Simulation summary

With r2SCAN meta-GGA, we obtain for GdCuO2 (No. 62) a volume of 14 Å³ per atom. Calculations on HgBe4Te2Se2 (No. 156) with r2SCAN meta-GGA yield a formation energy of -0.5 eV per atom.